We ran r²SCAN with HSE06 band edges on Li replacing Hg in tetragonal Na2HgO2 (space group I4/mmm) (defect formation energy minimized over growth conditions) (remark: further charges may be stable) and found that its defect formation energy E^f for a mid-gap Fermi level is 1.21 eV.
We ran DFT-r2SCAN on rhombohedral LaIrPd2Al4 (space group R-3m) and found that its electric field gradient V_zz at Ir is 1.48 ×10²¹ V/m² and its Ir-site field-gradient asymmetry parameter is 0.00.
We ran DFT-r2SCAN on monoclinic sodium cyanamide (space group C2/m) (calculated at 300 K) and found that its grain-interior phonon thermal conductivity parallel to a at 100 nm grain size is 5.8 W/(m·K), its b-axis κ_ph within one 100 nm crystallite is 6.0 W/(m·K) and its c-axis lattice thermal conductivity of a single 100 nm grain is 4.7 W/(m·K).
We ran DFT-r2SCAN on rhombohedral Li6AuSn (space group R-3m) and found that its electric field gradient V_zz at Au is 13.8 ×10²¹ V/m², its Au-site field-gradient asymmetry parameter is 0.00, its absolute value of the nuclear quadrupole coupling constant of gold is 182 MHz and its position of the highest-frequency peak in the gold NQR spectrum is 91.2 MHz.